Simulation summary

Crystal & Space group & System & Theory & Average nearest-neighbor distance ⟨dNN⟩ [Å] & Average distance from the Cd site to its 4 nearest neighbors [Å] \\
\hline
CrCdSi4O10 & P4/ncc, No. 130 & in the MgCrSi4O10 lattice & GGA-PBEsol & 1.662 & 2.223 \\